DFT results

compound  symmetry  case  method  remark  result
Cs2Hg3Ge2S8  No. 2  electrons in the conduction band  HSE06+SOC  -  S (300 K, doping 1e+18 cm⁻³) -363 uV/K; S (300 K, doping 1e+19 cm⁻³) -178 uV/K; S (300 K, doping 1e+20 cm⁻³) -54 uV/K; S (300 K, doping 1e+21 cm⁻³) -27 uV/K
La6ZnGe2S14  No. 143  p-type carriers  r2SCAN+SOC  -  S (300 K, doping 1e+18 cm⁻³) 532 uV/K; S (300 K, doping 1e+19 cm⁻³) 338 uV/K; S (300 K, doping 1e+20 cm⁻³) 174 uV/K; S (300 K, doping 1e+21 cm⁻³) 76 uV/K
Zn3BeO4  No. 31  electrons in the conduction band  r2SCAN+SOC  -  S (300 K, doping 1e+18 cm⁻³) -338 uV/K; S (300 K, doping 1e+19 cm⁻³) -155 uV/K; S (300 K, doping 1e+20 cm⁻³) -43 uV/K
Zr2N2Se  P63/mmc  holes  r2SCAN+SOC  The undoped crystal's own electrons and holes change the coefficient by 10 μV/K or more up to 10¹⁸ per cm³ at 600 K and up to 10¹⁹ at 900 K, and the second set's often at heavier doping and lower temperature too. Those values hang on the gap, and on giving electrons and holes the same relaxation time. r2SCAN usually makes a gap too narrow. HSE06 gives these bands a gap of 1.13 eV  S (300 K, doping 1e+18 cm⁻³) 411 uV/K; S (300 K, doping 1e+19 cm⁻³) 224 uV/K; S (300 K, doping 1e+20 cm⁻³) 98 uV/K; S (300 K, doping 1e+21 cm⁻³) 38 uV/K
Rb5SiO4(OH)  C2/m  holes  HSE06+SOC  The holes are so heavy that they may hop rather than move in bands, which the calculation assumes  S (300 K, doping 1e+18 cm⁻³) 765 uV/K; S (300 K, doping 1e+19 cm⁻³) 567 uV/K; S (300 K, doping 1e+20 cm⁻³) 368 uV/K; S (300 K, doping 1e+21 cm⁻³) 169 uV/K
Ba3Sc2O5S  No. 123  p-type carriers  HSE06+SOC  -  S (300 K, doping 1e+18 cm⁻³) 568 uV/K; S (300 K, doping 1e+19 cm⁻³) 371 uV/K; S (300 K, doping 1e+20 cm⁻³) 186 uV/K; S (300 K, doping 1e+21 cm⁻³) 76 uV/K
Ba6Y2W3O18  No. 166  electrons in the conduction band  r2SCAN+SOC  -  S (300 K, doping 1e+18 cm⁻³) -716 uV/K; S (300 K, doping 1e+19 cm⁻³) -517 uV/K; S (300 K, doping 1e+20 cm⁻³) -319 uV/K; S (300 K, doping 1e+21 cm⁻³) -118 uV/K
Al6C3N2  No. 166  p-type carriers  HSE06+SOC  -  S (300 K, doping 1e+18 cm⁻³) 622 uV/K; S (300 K, doping 1e+19 cm⁻³) 447 uV/K; S (300 K, doping 1e+20 cm⁻³) 247 uV/K; S (300 K, doping 1e+21 cm⁻³) 57 uV/K
Na3OCl  Pm-3m  electrons  HSE06+SOC  -  S (300 K, doping 1e+18 cm⁻³) -370 uV/K; S (300 K, doping 1e+19 cm⁻³) -183 uV/K; S (300 K, doping 1e+20 cm⁻³) -54 uV/K
BaTe3O8  No. 15  electrons in the conduction band  r2SCAN+SOC  -  S (300 K, doping 1e+18 cm⁻³) -545 uV/K; S (300 K, doping 1e+19 cm⁻³) -354 uV/K; S (300 K, doping 1e+20 cm⁻³) -194 uV/K; S (300 K, doping 1e+21 cm⁻³) -55 uV/K
Sr4Bi2S  Cmce  holes  HSE06+SOC  -  S (300 K, doping 1e+18 cm⁻³) 341 uV/K; S (300 K, doping 1e+19 cm⁻³) 170 uV/K; S (300 K, doping 1e+20 cm⁻³) 81 uV/K; S (300 K, doping 1e+21 cm⁻³) 31 uV/K
BaSeO3  No. 11  electrons in the conduction band  HSE06+SOC  -  S (300 K, doping 1e+18 cm⁻³) -586 uV/K; S (300 K, doping 1e+19 cm⁻³) -389 uV/K; S (300 K, doping 1e+20 cm⁻³) -204 uV/K; S (300 K, doping 1e+21 cm⁻³) -78 uV/K
BaLa2Se4  No. 122  electrons in the conduction band  r2SCAN+SOC  -  S (300 K, doping 1e+18 cm⁻³) -505 uV/K; S (300 K, doping 1e+19 cm⁻³) -312 uV/K; S (300 K, doping 1e+20 cm⁻³) -149 uV/K; S (300 K, doping 1e+21 cm⁻³) -103 uV/K
Sc4In2O9  No. 165  p-type carriers  r2SCAN+SOC  -  S (300 K, doping 1e+18 cm⁻³) 741 uV/K; S (300 K, doping 1e+19 cm⁻³) 543 uV/K; S (300 K, doping 1e+20 cm⁻³) 347 uV/K; S (300 K, doping 1e+21 cm⁻³) 165 uV/K
double perovskite LiBa2ReO6  No. 225  p-type carriers  HSE06+SOC  -  S (300 K, doping 1e+18 cm⁻³) 776 uV/K; S (300 K, doping 1e+19 cm⁻³) 578 uV/K; S (300 K, doping 1e+20 cm⁻³) 380 uV/K; S (300 K, doping 1e+21 cm⁻³) 189 uV/K
Cs3CdH5  I4/mcm  holes  HSE06+SOC  -  S (300 K, doping 1e+18 cm⁻³) 467 uV/K; S (300 K, doping 1e+19 cm⁻³) 273 uV/K; S (300 K, doping 1e+20 cm⁻³) 108 uV/K; S (300 K, doping 1e+21 cm⁻³) 32 uV/K